compound & space group & functional & remark & ΔE_mix vs. P-6m2 Ti6InGa and P-6m2 Ti6InSn [meV/atom] \\
\hline
hexagonal GaIn2SnTi12 & P-6m2 & DFT-PBEsol & doubtful: the cell and its end members may not have kept one structure & -1.151 \\